- CsZn2As2 (I4/mmm), (114) surface plane: r2SCAN surface energy 0.42 J/m²
- α-PbO2-type SnO2 (Pbcn), (021) surface: r2SCAN surface energy 1.55 J/m²
- Ba4Pb3Ti4Nb4O24 (P-3m1), (01-11) surface: r2SCAN surface energy 1.03 J/m²
- α-molybdenum monoboride, (110) surface plane: r2SCAN surface energy 2.80 J/m²
- CdZnGe2As4 (I-4), (121) surface plane: r2SCAN surface energy 0.65 J/m²
- PbLa2Se4 (I-42d), (211) surface plane: r2SCAN surface energy 0.54 J/m²
- TiTa5W5B2 (Amm2), (017) surface plane: r2SCAN surface energy 3.45 J/m²
- Mo2SiAs (P-6m2), (10-10) surface plane: PBEsol surface energy 2.32 J/m²
- La4Al3I6 (P-31m), (0001) surface plane: r2SCAN surface energy 0.02 J/m²
- Cd2SeS (I-42d), (102) surface: r2SCAN surface energy 0.41 J/m²
- Hf3CN (Fddd), (013) surface: r2SCAN surface energy 1.93 J/m²
- MgNi3Rh3P4 (P-6m2), (10-11) surface plane, spin polarization neglected: r2SCAN surface energy 1.29 J/m²
- ZrGeO4 (I41/amd), (100) surface: r2SCAN surface energy 0.97 J/m²
- Be2GeSiN4 (P-4m2), (100) surface plane: r2SCAN surface energy 2.80 J/m²
- V3ON (R-3), (11-23) surface plane: r2SCAN surface energy 1.64 J/m²
- calcium indium sulfide (CaIn2S4) (Cccm), (001) surface plane: r2SCAN surface energy 0.37 J/m²
- Cs2NiTe2 (Pnnm), (031) surface plane, spin polarization neglected: r2SCAN+rVV10 surface energy 0.35 J/m²
- Rb6MnInO6 (P2_1), (100) surface plane: r2SCAN surface energy 0.41 J/m²
- Ti4ON4 (I4/m), (100) surface: PBEsol surface energy 1.43 J/m²
- K3Cu5Se5 (C222_1), (101) surface plane: r2SCAN+rVV10 surface energy 0.32 J/m²
- Ag2Ti2VO6(PO4) (Pna2_1), (201) surface plane: r2SCAN+rVV10 surface energy 0.83 J/m²
- Y2TaC2 (P-3m1), (01-14) surface plane: r2SCAN+D4 surface energy 1.83 J/m²
- NaCa2Lu2AsSe2S2 (C2/m), (31-2) surface plane: r2SCAN+rVV10 surface energy 0.64 J/m²
- SrGeN2 (P2_1/c), (100) surface plane: r2SCAN surface energy 0.60 J/m²